DFT results

formula; symmetry; case; theory; remark; result
Sn2GeSiO8; Cmm2; -1.2% biaxial strain in the (010) plane; PBEsol; -; "directionally averaged hole effective mass (harmonic mean) 1.470 m₀; energy relative to the unstrained structure 6.009 meV per atom; average in-plane stress (σxx + σyy)/2 (tensile > 0) -7.483 GPa"
Al6P3As2Sb; P3m1; -; PBEsol; doubtful: the gap is so narrow that the bands may be inverted; directionally averaged hole effective mass (harmonic mean) 0.278 m₀
LiNbO3-type ZnGeO3; R3c; -; PBEsol; -; directionally averaged hole effective mass (harmonic mean) 2.445 m₀
ZrGeO4; P2_1; -; PBEsol; doubtful; directionally averaged hole effective mass (harmonic mean) 2.491 m₀
InAlO3; R3c; -; PBEsol; -; directionally averaged hole effective mass (harmonic mean) 2.686 m₀
wurtzite MgO; P63mc; -; TPSS; -; directionally averaged hole effective mass (harmonic mean) 0.982 m₀
wurtzite BN; -; +1.6% (11-20) biaxial strain, out-of-plane dimension fixed; vdW-DF-cx; -; "directionally averaged hole effective mass (harmonic mean) 0.690 m₀; energy relative to the unstrained structure 9.870 meV per atom; average in-plane stress (σxx + σyy)/2 (tensile > 0) 16.01 GPa"
ZnIn2O4; Fd-3m; on the lattice of ZnGa2O4; PBEsol; doubtful; directionally averaged hole effective mass (harmonic mean) 1.464 m₀
InAl2BN4; Pm; -; PBE; -; directionally averaged hole effective mass (harmonic mean) 0.721 m₀
Lu3CuS3Te2; P-62m; -; PBE; -; directionally averaged hole effective mass (harmonic mean) 0.664 m₀
GaBP2; P-4m2; -; RPBE+D3; -; directionally averaged hole effective mass (harmonic mean) 0.243 m₀
alpha-ZnAl2S4; -; -; PBE+rVV10L; -; directionally averaged hole effective mass (harmonic mean) 0.637 m₀
Cs2PdI2F4; C2/m; -0.5% strain applied along the [010] axis; PBE; doubtful; directionally averaged hole effective mass (harmonic mean) 0.229 m₀
YSc3InN5; Cm; -1.5% (010) biaxial strain, out-of-plane dimension fixed; PBEsol; -; "directionally averaged hole effective mass (harmonic mean) 0.583 m₀; energy relative to the unstrained structure 8.782 meV per atom; average in-plane stress (σxx + σyy)/2 (tensile > 0) -7.713 GPa"
Ba2ZrPbO6; P4/mmm; +2.4% biaxial strain in the (001) plane; PBEsol; doubtful; directionally averaged hole effective mass (harmonic mean) 1.431 m₀
LuSiGeNbO8; I-4m2; -; PBE; -; directionally averaged hole effective mass (harmonic mean) 4.610 m₀
Lu2Ge2O5; P-3m1; at p = 4 GPa; r²SCAN; -; directionally averaged hole effective mass (harmonic mean) 1.478 m₀
Cd2MgSeTe2; P3m1; -; PBE; -; "directionally averaged hole effective mass (harmonic mean) 0.215 m₀; Hill shear modulus 13.82 GPa; Young's modulus (Voigt–Reuss–Hill average) 36.97 GPa; C11 59.71 GPa; C12 28.35 GPa"
TiSiO4; P2; +1.5% biaxial strain in the (100) plane; PBEsol+U; doubtful; directionally averaged hole effective mass (harmonic mean) 2.563 m₀
Li2GeTeO6; R3; -; LAK; -; directionally averaged hole effective mass (harmonic mean) 2.112 m₀
cubic BaTiO3; Pm-3m; +3.6% shear strain between [001] and [110]; MS2; doubtful; directionally averaged hole effective mass (harmonic mean) 1.245 m₀
Mo4SSe7; Pm; +2.4% [100] uniaxial strain, lateral dimensions fixed; rVV10; -; directionally averaged hole effective mass (harmonic mean) 0.842 m₀
K2SbNbO6; Pm; -; vdW-DF2; -; directionally averaged hole effective mass (harmonic mean) 1.351 m₀
SnGeO2; P4/nmm; -; rev-vdW-DF2; -; directionally averaged hole effective mass (harmonic mean) 2.722 m₀